DFT results

r²SCAN+rVV10 run on Cs2GeSi [No. 15] finished: bulk modulus = 16 GPa
r²SCAN+U run on T′-phase lanthanum cuprate finished: bulk modulus = 138 GPa [observed: La2CuO4 (Cmce): bulk modulus 113 GPa (single crystal, 297 K, from the measured stiffnesses, resonant ultrasound)]
r²SCAN run on RbCuHfS3 [Cmcm] finished: bulk modulus = 45 GPa
r²SCAN+rVV10 run on Cs2Cu2MgI6 [No. 11] finished: bulk modulus = 15 GPa
r²SCAN run on Ni2AlB2 [Cmmm] finished: bulk modulus = 210 GPa
r²SCAN+D4 run on Ti(PO3NH3)(PO4) [No. 143] finished: bulk modulus = 37 GPa
r²SCAN+U run on pyrochlore Ho2Mn2O7 finished: bulk modulus = 213 GPa
r²SCAN run on Mg3CuAu9Zn7 [No. 47] finished: bulk modulus = 118 GPa
r²SCAN+U run on Cr8PaSn7GeAs7O48 [No. 35] finished: bulk modulus = 219 GPa
r²SCAN run on ScNbCo2Si2 [Pmn21] finished: bulk modulus = 175 GPa
r²SCAN run on Ti4Ag4C3 [No. 166] finished: bulk modulus = 140 GPa
r²SCAN+rVV10 run on In4Sb3P [No. 25] finished: bulk modulus = 50 GPa
r²SCAN run on Zr12Si8SeS3 [No. 25] finished: bulk modulus = 133 GPa
r²SCAN run on Ba2Ca3Si2N6 [No. 12] finished: bulk modulus = 86 GPa
r²SCAN+rVV10 run on Bi2Cd3OF10 [No. 166] finished: bulk modulus = 96 GPa
r²SCAN run on TiW3 [No. 225] finished: bulk modulus = 262 GPa